Calculated properties

Sn3ZnS4 (Pm-3m) was studied in PET-OMat-S (machine-learned potential), where its bulk modulus B0 equals 56 GPa.

AgCd2AlSe4 (P1) (P1 order with 58% unlike pairs) was studied in r2SCAN, where its average volume per atom equals 26.7 Å3/atom.

Zr₂CoSb (P2₁/m) was studied in HISS, where its average volume per atom equals 19.5 Å3/atom.

Within PBEsol+DMFT, SrCa2Ni9 (R-3m) is found to have a largest screened d-shell local moment in the paramagnetic phase of 0.242 μ_B, a max. instantaneous d moment of 0.977 μ_B and a quasiparticle mass enhancement factor m*/mb of 1.898.

Li₂MnSiSe₄ (I4̄2m) (+0.75% biaxial strain in the (001) plane) was studied in AM05, where its maximum local spin moment equals 4.234 μ_B.

In2Al2As3Sb (R3m) was studied in LDA, where its calculated VBM–CBM gap equals 0.00 eV.

RbSr2BiO5 (Immm) was studied in HSE06, where its average volume per atom equals 17.2 Å3/atom.

YGaO₃ (R3c) was studied in mBJ, where its calculated minimum direct band gap equals 5.927 eV.

Within PET-OMat-S (machine-learned potential), Fe₂Co₅Ni₅ (C2/m) (-0.5% biaxial strain in the (010) plane) is found to have an average volume per atom of 10.9 Å3/atom.

Within vdW-DF3-opt2, Zr₁₀Cu₄InGa (Cmmm) is found to have a N(E) within ~0.4 eV of EF of 0.895 states/eV per atom.

Within PBEsol, Mn₂Ga₅ (P4/mbm) (+2.4% biaxial strain in the (110) plane) (remark: doubtful) is found to have an E_strained − E_unstrained of 12.90 meV per atom.

Within HSE12, β-acetonitrile (C₂H₃N) (at 1 GPa) is found to have a calculated VBM–CBM gap of 8.42 eV.

LiReO₄ (I4₁cd) was studied in HSE06, where its elastic stiffness constant C33 equals 41.69 GPa, its elastic stiffness constant C44 equals 16.07 GPa, its Poisson's ratio (Voigt–Reuss–Hill average) equals 0.299, its speed of sound (longitudinal, polycrystalline) equals 3.005 km/s, its S-wave velocity of the polycrystalline material equals 1.608 km/s and its Debye temperature from elastic constants equals 216.0 K.

NbTaAl (P6₃/mmc) was studied in PBEsol (remark: without LO-TO splitting), where its top zone-centre optical mode equals 360 cm-1.

Within PET-OMat-S (machine-learned potential), ordered Mo₀.₅W₀.₅N (P6̄m2) (at 20 GPa) is found to have an average volume per atom of 9.8 Å3/atom.

B₄NP₂As (P3m1) was studied in HSE06 (remark: doubtful: it includes the strain energy of another functional's geometry), where its E_form equals -0.15 eV atom⁻¹.